DFT results

Within TM, Sn₂BiSbTe₅ (010) (Cm, No. 8) (d_slab = 9.3 Å) is found to have an ionisation energy of 4.5 eV.

Within r2SCAN+rVV10, Sr₆S₅Se (010) (C2/m, No. 12) (d_slab = 12.7 Å) is found to have an ionisation energy of 4.2 eV.